Simulation summary

Formula	System	Theory	Remark	Result
amorphous HfO₂ with 6.7×10¹⁴ OH/cm²	reaction O-H* + HfCl4 → O-HfCl3* + HCl at a full inhibitor layer of FC6H4NH2 (bound by FC6H4NH2 + OH* → C6H5NF* + H2O; 3.3 per nm²), 1.19 nm² surface unit cell	rev-vdW-DF2//r2SCAN+rVV10	not checked against measurements; one patch of a glass that a learned potential made	reaction energy from the separated reactants to the separated products -0.17 eV
clean copper (111) surface	reaction HfCl4 → HfCl3* + Cl* at a full inhibitor layer of 1-hexene (bound by BuCHCH2 → C6H11* + ½ H2; 2.7 per nm²), 1.48 nm² surface unit cell	r2SCAN+rVV10	not checked against measurements; the inhibitors move aside, over an unknown barrier	adsorbed-product state energy with respect to the isolated reactants -1.07 eV
bare Ru(0001)	reaction [C4H10O3Si]H* + Hf(NMe2)4 → [C4H10O3Si]Hf(NMe2)3* + HNMe2 (Hf(NMe2)4 = tetrakis(dimethylamido)hafnium) at a full inhibitor layer of butyltrihydroxysilane (bound by Si(nBu)(OH)3 → SiC4H11O3* + ½ H2; 5.1 per nm²), less one molecule per cell,, 1.57 nm² cell	r2SCAN+rVV10	not checked against measurements; a product has no bond to the surface, and might desorb; the reference layer relaxed to a lower form	adsorbed-product state energy with respect to the isolated reactants -0.57 eV; reaction energy from the separated reactants to the separated products -0.18 eV
α-cristobalite SiO2(101) with 4.9 Si-H per nm²	reaction Si-H* + HfCp(NMe2)3 → Si-NMe2* + HfH(C5H5)(NMe2)2 (HfCp(NMe2)3 = (cyclopentadienyl)tris(dimethylamido)hafnium), 1.63 nm² cell	HSE06-D3(BJ)//r2SCAN+rVV10	not checked against measurements	adsorbed-product state energy with respect to the isolated reactants -0.18 eV; reaction energy from the separated reactants to the separated products 0.00 eV; ΔE_des (gaseous product) 0.19 eV